Simulation summary

HSE06 on r2SCAN geometries run on amorphous In-Ga-Zn-O (In:Ga:Zn = 5:1:6), O atom (bonded to 2 In and 2 Zn; 2.97 Å from the defect) at an O vacancy holding one H (charge -1; as H on metal; the missing O was bonded to 4 Zn; nearest metals Zn at 1.8 Å, Zn at 1.9 Å, Zn at 2.1 Å, Zn at 2.1 Å and Ga at 3.5 Å) (remark: such values missed their lab check; a learned potential made the glass; it may ionize in a larger cell; metals trap two of the electrons, and in HSE06 such forms are almost never as stable as charge +1) finished: C_Q(¹⁷O) = -1.71 MHz
r²SCAN run on amorphous In-Ga-Zn-O (In:Ga:Zn = 2:3:1), O atom (bonded to 2 Ga and 1 Zn at 1.80 to 1.93 Å), melt-quench model no. 5, without defects (remark: such values missed their lab check; a learned potential made the glass) finished: C_Q(¹⁷O) = 5.30 MHz, electric-field-gradient (EFG) asymmetry η = 0.42
HSE06 on r2SCAN geometries run on amorphous In-Ga-Zn oxide (In:Ga:Zn = 3:2:1), O atom (bonded to 2 In and 1 Zn at 1.88 to 2.06 Å), defect-free, quenched sample 7 (remark: such values missed their lab check; a learned potential made the glass) finished: C_Q(¹⁷O) = 4.73 MHz
HSE06 on r2SCAN geometries run on amorphous In-Ga-Zn-O (In:Ga:Zn = 1:4:1), O atom (bonded to 2 Ga at 1.82 to 1.85 Å), melt-quench model no. 6, without defects (remark: such values missed their lab check; a learned potential made the glass; the sign means little, as η is near 1) finished: C_Q(¹⁷O) = -5.06 MHz
HSE06 on r2SCAN geometries run on amorphous InGaZnO4 of low density (4.75 g/cm³), O atom (bonded to 1 In and 2 Ga; 3.43 Å from the defect) at two interstitial H from a split H2 (charge 0; as one H on metal and a hydroxyl; the metals nearest to either H are Zn at 1.9 Å, In at 1.9 Å, Ga at 2.4 Å, In at 2.5 Å and Zn at 3.2 Å) (remark: such values missed their lab check; a learned potential made the glass) finished: C_Q(¹⁷O) = 5.86 MHz
r²SCAN run on amorphous Ga-Zn oxide (Ga:Zn = 5:1), O atom (bonded to 2 Ga and 1 Zn at 1.82 to 2.06 Å), defect-free, quenched sample 7 (remark: such values missed their lab check; a learned potential made the glass) finished: C_Q(¹⁷O) = 4.49 MHz, electric-field-gradient (EFG) asymmetry η = 0.70
HSE06 on r2SCAN geometries run on Ga-Zn-O in the amorphous phase (Ga:Zn at. ratio 1:2), O atom (bonded to 1 Ga and 3 Zn at 1.97 to 2.08 Å), melt-quench model no. 3, without defects (remark: such values missed their lab check; a learned potential made the glass) finished: C_Q(¹⁷O) = 2.52 MHz
r²SCAN run on In-Ga-O in the amorphous phase (In:Ga at. ratio 3:1), O atom (bonded to 2 In and 1 Ga at 1.80 to 2.34 Å), melt-quench model no. 5, without defects (remark: such values missed their lab check; a learned potential made the glass; the sign means little, as η is near 1) finished: C_Q(¹⁷O) = 3.44 MHz, electric-field-gradient (EFG) asymmetry η = 0.96
r²SCAN run on Ga-Zn-O in the amorphous phase (Ga:Zn at. ratio 1:1), O atom (bonded to 3 Ga at 1.85 to 1.95 Å), melt-quench model no. 7, without defects (remark: such values missed their lab check; a learned potential made the glass) finished: C_Q(¹⁷O) = 4.34 MHz, electric-field-gradient (EFG) asymmetry η = 0.72
r²SCAN run on In-Ga-O in the amorphous phase (In:Ga at. ratio 1:5), O atom (bonded to 1 In and 2 Ga; 2.62 Å from the defect) at interstitial H (charge -1; as H on metal; nearest metals Ga at 1.6 Å, Ga at 2.9 Å, In at 3.4 Å, In at 3.4 Å and Ga at 3.5 Å) (remark: such values missed their lab check; a learned potential made the glass; usually not the lowest form at this charge) finished: C_Q(¹⁷O) = 6.21 MHz, electric-field-gradient (EFG) asymmetry η = 0.48
r²SCAN run on amorphous In-Ga-Zn-O (In:Ga:Zn = 1:3:6), O atom (bonded to 2 In and 1 Ga; 1.66 Å from the defect) at interstitial H (charge -1; as a hydroxyl; nearest metals Ga at 2.5 Å, Zn at 2.5 Å, In at 3.0 Å, In at 3.0 Å and Ga at 3.0 Å) (remark: such values missed their lab check; a learned potential made the glass; it may ionize in a larger cell; metals trap two of the electrons, and in HSE06 such forms are almost never as stable as charge +1) finished: C_Q(¹⁷O) = 2.61 MHz, electric-field-gradient (EFG) asymmetry η = 0.57
r²SCAN run on amorphous In-Zn oxide (In:Zn = 2:1), O atom (bonded to 2 In and 2 Zn; 3.18 Å from the defect) at interstitial H (charge -1; as H on metal; nearest metals In at 1.9 Å, In at 2.0 Å, Zn at 2.5 Å, Zn at 2.8 Å and In at 3.0 Å) (remark: such values missed their lab check; a learned potential made the glass; usually not the lowest form at this charge; the sign means little, as η is near 1) finished: C_Q(¹⁷O) = -1.04 MHz, electric-field-gradient (EFG) asymmetry η = 0.93
HSE06 on r2SCAN geometries run on amorphous In-Ga-Zn-O (In:Ga:Zn = 4:1:1), O atom (bonded to 3 In; 3.45 Å from the defect) at interstitial H (charge -1; as H on metal; nearest metals Zn at 1.6 Å, In at 1.9 Å, Ga at 2.8 Å, In at 2.9 Å and Ga at 3.0 Å) (remark: such values missed their lab check; a learned potential made the glass; usually not the lowest form at this charge; includes a lasting rearrangement of the glass) finished: C_Q(¹⁷O) = 6.19 MHz
r²SCAN run on amorphous In-Ga oxide (In:Ga = 1:1), O atom (bonded to 3 In and 1 Ga at 1.88 to 2.28 Å), defect-free, quenched sample 5 (remark: such values missed their lab check; a learned potential made the glass; the sign means little, as η is near 1) finished: C_Q(¹⁷O) = -2.95 MHz, electric-field-gradient (EFG) asymmetry η = 0.98
HSE06 on r2SCAN geometries run on amorphous In-Zn oxide (In:Zn = 1:5), O atom (bonded to 4 Zn; 2.90 Å from the defect) at an O vacancy (charge 0; the missing O was bonded to 1 In and 3 Zn; nearest metals Zn at 1.7 Å, Zn at 1.9 Å, Zn at 2.0 Å, In at 2.6 Å and Zn at 3.1 Å) (remark: such values missed their lab check; a learned potential made the glass; it may ionize in a larger cell) finished: C_Q(¹⁷O) = 2.96 MHz
LAK on r2SCAN geometries run on In-Zn-O in the amorphous phase (In:Zn at. ratio 1:2), O atom (bonded to 3 In and 1 Zn; to 2 In and 2 Zn without the defect; 3.67 Å from the defect) at interstitial H (charge -1; as a hydroxyl; nearest metals Zn at 2.4 Å, Zn at 2.5 Å, Zn at 2.5 Å, Zn at 2.5 Å and In at 3.1 Å) (remark: such values missed their lab check; a learned potential made the glass; it may ionize in a larger cell; metals trap two of the electrons, and in HSE06 such forms are almost never as stable as charge +1; includes a lasting rearrangement of the glass) finished: C_Q(¹⁷O) = -1.68 MHz